DFT results

According to DFT-r2SCAN, a single O atom inserted into amorphous W50Si20N30 (in one cell, at the highest saddle of the easiest endless path, with nearby atoms Si 1.67, W 2.08, W 2.09, W 2.58 Å away) (remark: a learned potential made the glass) has an imaginary vibrational wavenumber of the oxygen atom in a frozen host matrix, lowest of three modes of 143 cm-1, a rigid-host ν_vib(O) for the middle of the three modes of 483 cm-1 and a highest of the three normal-mode frequencies of oxygen in a rigid host of 723 cm-1. According to TASK, a C dangling bond (backed by three Si) with added OH near the interface of Al2O3 on 4H-SiC(0001) (depth 1.1 Å in the 4H-SiC, Al2O3 on C-face (000-1), interface 2) (remark: one site in one model; a lower structure may be missing; the passivant also bonds to other atoms; the passivant doesn't stay bonded at the defect; the defect moves or rebonds away from this site; its depth differs with its charge; the same calculation in HSE06 missed its lab check) has a (+1/0) charge transition level above the VBM of 4H-SiC of 0.22 eV. At the ωB97M-V//ωB97X-D3(BJ) level, the gas-phase reaction Al(N(CH3)2)3 + NH2 → Al(CH3NCH2)(N(CH3)2)2 + NH3 shows a heat of reaction ΔH at 298 K of -70.3 kJ/mol, a Gibbs free energy change for the reaction at 100 °C and 1 bar of -77.9 kJ/mol, a Gibbs free energy change for the reaction at 200 °C and 1 bar of -80.2 kJ/mol, a Gibbs free energy change for the reaction at 300 °C and 1 bar of -82.5 kJ/mol and a Gibbs free energy change for the reaction at 400 °C and 1 bar of -84.9 kJ/mol. At the r2SCAN + T-matrix and Boltzmann transport level, Li on In's site in bixbyite In2O3 (space group Ia-3) (C2-symmetric In site, charge +1, 1 unpaired electron, no free-carrier scattering, 1e20 defects/cm³) (remark: this method missed its lab check on dopants that give free carriers; the defect's scattering is probably a little low; leaves out scattering by the defect's spin or reorientation; rough, as an atom is too loosely held to be harmonic) shows a lattice thermal conductivity at 300 K with defect scattering from force-constant changes only of 8.95 W m⁻¹ K⁻¹.